Simulation summary

| Formula | Symmetry | Case | Functional | Remark | Result |
|---|---|---|---|---|---|
| MoN | P3m1 | O substituting for N, 1 in 18 | PBE | - | lattice parameter along the a axis 2.874 angstrom; c lattice constant 2.880 angstrom; average nearest-neighbor distance at the 6-coordinate dopant site 2.288 angstrom; relative change in volume per atom 1.055 % |
| GeSi<sub>3</sub> | Pmm2, orthorhombic | neutral Si self-interstitial, Si-rich limit, 32-atom supercell under +1% (100) biaxial strain ({110} of the parent cubic lattice) | rev-vdW-DF2 | doubtful: it includes the strain energy of another functional's geometry | E<sub>form</sub> 3.9 eV |
| PtSn4 | Ccce | (110) surface, 5.6 Å film | SevenNet-l3i5 (machine-learned potential) | - | surface energy σ 0.4 J/m² |
| TaMoSe<sub>2</sub>Te<sub>2</sub> | P3m1, trigonal | +1.2% biaxial strain in the (0001) plane | r2SCAN | - | density of electronic states g(E) within roughly 0.4 eV on either side of the Fermi level 0.376 states/eV per atom |
| SnPb2SiGe4 | Amm2 | - | PET-MAD-S 1.6 (machine-learned potential) | - | G<sub>VRH</sub> 24.31 GPa; E<sub>VRH</sub> 63.02 GPa; highest zone-center phonon frequency of the computed cell 338.6 cm⁻¹; mixing energy relative to SnSi<sub>3</sub>Ge<sub>4</sub> and SnPb<sub>3</sub>Ge<sub>4</sub> in the Amm2 structure 31.43 meV/atom; Poisson's ratio from the Hill-averaged bulk and shear moduli 0.296; longitudinal acoustic velocity (polycrystalline average) 3.673 km s⁻¹ |
| delafossite CuInO2 | R-3m | - | r2SCAN | - | theoretical electronic band gap 0.6 eV |
| Mg3Zn5O8 | P3m1 | Al substituting for Zn (site 5 of 5), 1 in 15 | PBEsol | - | substitution energy -2.6 eV |
| (001)-oriented alpha-elemental tin surface | Fd-3m, cubic | film thickness: 10.0 Å, termination: H | LDA | - | ionization potential (IP) 5.0 eV |
| Hf<sub>2</sub>Sn<sub>2</sub>Te<sub>3</sub>SSe<sub>4</sub> | - | nanosheet | PBE | - | density of electronic states g(E) within roughly 0.4 eV on either side of the Fermi level 0.290 states/eV per atom; ΔE<sub>mix</sub> vs. isostructural 2D HfSnS<sub>2</sub>Se<sub>2</sub> and 2D HfSnTe<sub>2</sub>Se<sub>2</sub> 1.731 meV/atom |
| Ga<sub>2</sub>AlPSb<sub>2</sub> | P3m1, trigonal | - | PBEsol | - | theoretical electronic band gap 0.0 eV |
| Mo<sub>2</sub>SeTe<sub>3</sub> | Pmn2<sub>1</sub>, orthorhombic | - | rev-vdW-DF2 | - | volume per atom 24 Å3/atom |
| HgZnF<sub>4</sub> | - | (100)-oriented film, ~10 Å thick ({110} of the parent tetragonal lattice), outermost F replaced by Cl | LDA | - | ionization potential (IP) 7.0 eV |